rutile germania, Ni-for-Ge substitution (NiGe), charge -2, spin 1, about D2h symmetry, nucleus: Ge with 6 O at 1.81 to 1.93 Å, 2.84 Å from the atom with the most spin, mean of 2 alike by HSE06 (remark: the isotropic part lacks core polarization) -> smallest-magnitude principal value of the ⁷³Ge hyperfine tensor 2.15 MHz, ⁷³Ge A-tensor principal component (second largest in magnitude) 2.31 MHz, principal component of A(⁷³Ge) with the largest absolute value 2.47 MHz
rutile stannic oxide in P4<sub>2</sub>/mnm, No. 136, Re-on-Sn substitution, net spin 2 μB at charge +1 and 3 μB at charge 0 by DD-r2SCAN (remark: from an extrapolated curve; such barriers missed their lab check, and real ones can be far lower) -> classical h⁺ capture barrier (CCD curve crossing, q_initial = 0) 1.09 eV